Simulation summary

Formula & Symmetry & Case & Theory & Result \\
\hline
Ti3Cu4 & I4/mmm & Cd substituting for Ti (10-fold site), 1 in 15 & HSE06 hybrid DFT & DOS near E$_F$ (about ±0.4 eV) 0.333 states/eV per atom; degree of spin polarisation around E$_F$ -4.12 %; total spin moment per cell 0.974 μB; maximum spin magnetic moment on a single atom 0.293 μB \\
W & Pm-3n & Pb substituting for W (12-fold site), 1 in 32 & HSE06 hybrid DFT & DOS near E$_F$ (about ±0.4 eV) 0.422 states/eV per atom \\
tetragonal NbW$_4$ & I4/m, #87 & - & OFR2 & DOS near E$_F$ (about ±0.4 eV) 0.408 states/eV per atom \\
alpha-Ti$_3$C$_2$Si & - & point defect La$_{Ti}$ (6-fold site), La doping level: 16.7% & HSE06 hybrid DFT & DOS near E$_F$ (about ±0.4 eV) 0.204 states/eV per atom \\